Formula & Case & Functional & Remark & Initial-state Zn 2p CLS vs. the mean line of the defect-free a-InGaZn4O7 interior [eV] & Final-state shift ΔE_FS(Zn 2p) vs. the mean line inside a-InGaZn4O7 without the defect [eV] \\
\hline
amorphous Al2O3 film on amorphous InGaZn4O7 & Zn atom (bonded to 3 O at 1.86 to 1.95 Å; 3.1 Å from the defect's centre; 1.6 Å into the amorphous InGaZn4O7 from the interface) at an O vacancy with 2 N in place of 2 O beside it (charge +3; spin moment 1 μB; 1.3 Å into the amorphous Al2O3 from the interface) in a stack & PBEsol ΔSCF on HSE06 geometries & atoms' shifts narrowly missed their lab check; one small model of the interface; includes a wider rearrangement of the stack; atoms move off their sites & 1.32 & -0.14 \\